First-principles data

1. zinc-blende SiGe (F-43m), interstitial H next to interstitial O, an ordered alloy, charge -1, Cs symmetry, local vibrational mode: the 3rd highest of 8, shared by the defect's O and H: PBEsol at r2SCAN's lattice harmonic wavenumber (64-site cell, one k-point) 840 cm-1
2. thermal ALD of Ru on Ru(0001) from Ru(Me-amd)2(CO)2, then Al(CH3)3, doses: 10 Pa for 2 s then 100 Pa for 10 s, with 5 s purges, Me-amd: N,N'-dimethylacetamidinate: a mean-field microkinetic model on r2SCAN+rVV10//rev-vdW-DF2 (worse than guessing on published processes) (remark: this model missed its lab check; the model has no sink for the precursor's carbon, so any that stays limits growth; no growth of Ru, with solid C favoured; that may be false, as this functional puts deposition too far uphill) net Ru growth per cycle (100 °C) 0.00 atoms/nm², net Ru growth per cycle (200 °C) 0.00 atoms/nm²
3. free-standing HfO₂ slab (parent phase: polar orthorhombic Pca21, orientation: (011), cation layers: 8), clean slab at -3% equibiaxial strain, polar axis along [001]: one-shot HSE06 on r2SCAN+rVV10 orbitals and geometries (remark: this method missed its lab check; it may have no barrier to the lower form; only metastable; the k-mesh can miss a band edge) ionisation energy (from the bulk band edge, polarization's positive face) 7.35 eV, ionisation energy (from the bulk band edge, polarization's negative face) 8.88 eV
4. adsorption of SiCl₄ on bare hexagonal La₂O₃(0001), 0.83 intact molecules per nm²: HSE06-D3//r2SCAN+rVV10 (remark: not checked against measurements; at best metastable, as a reacted form is lower in r2SCAN+rVV10) adsorption energy (negative if bound) -2.22 eV